Calculated properties

r2SCAN run on BaMg2Ga2N4 in Cm finished: mean atoms-in-molecules (AIM) charge on Ba = 1.40 e, mean atoms-in-molecules (AIM) charge on Mg = 1.68 e, mean atoms-in-molecules (AIM) charge on Ga = 1.53 e, mean atoms-in-molecules (AIM) charge on N = -1.95 e
r²SCAN+rVV10 run on La4As3Se in Pmmm finished: atomic volume = 29.1 Å^3/atom
r2SCAN run on La3PuO7 in Cmcm finished: magnitude of the spin contribution to the plutonium magnetic moment in the presence of SOC = 2.57 μB
r²SCAN+U run on MgNiP2O7 in C2 finished: magnetization M = 0.00 μ_B/atom
r2SCAN run on ZrCoNiSn in F-43m finished: interband imaginary permittivity ε″ at 0.5 eV = 41, interband imaginary permittivity ε″ at 0.75 eV = 38, interband imaginary permittivity ε″ at 1 eV = 58, interband imaginary permittivity ε″ at 1.25 eV = 23, interband imaginary permittivity ε″ at 1.5 eV = 17, interband imaginary permittivity ε″ at 2 eV = 15
r2SCAN run on Ga2Al2Sn in I4/mmm finished: nearest-neighbour Ga–Ga distance = 2.44 angstrom, first-neighbor distance r(Ga–Al) = 2.62 angstrom, first-neighbor distance r(Ga–Sn) = 3.24 angstrom
r2SCAN run on VNi4Cu3 in I4/mmm finished: average interband contribution to Im(ε) in the 800–2500 nm range = 64
r²SCAN+rVV10 run on ZrHSeBr in R3m finished: effective mass of electrons in the (001) plane = 1.5 m_e, conduction-band effective mass along c = 0.57 m_e
r²SCAN+rVV10 run on MnAuTe4 in C2/m finished: site-resolved magnetic moment (Mn) = 3.90 μB
r2SCAN run on ZrMnAl5 in P4/mmm finished: average spin moment ms per Mn site including the moments it induces = 2.04 μB
HSE06 run on Rb3Mn2I2Cl5 in I4/mmm finished: maximum magnitude of the atomic-sphere moment μ(Mn) = 4.48 μB
r2SCAN run on Mg6InSn5 in Immm finished: Fermi-level DOS including spin-orbit effects = 0.33 per eV per atom